DFT results

crystal	case	functional	remark	net spin on the atom (in its Voronoi cell) [electrons]
Si (silicon)	Nb in an interstitial position (Nb_{i}), charge +1, spin 1, about C3v symmetry, nucleus: Si with 4 Si at 2.33 to 2.46 Å and 1 Nb at 2.44 Å, 2.44 Å from the atom with the most spin	DD-PBE0 on HSE06 geometries	sensitive to the k-mesh	0.041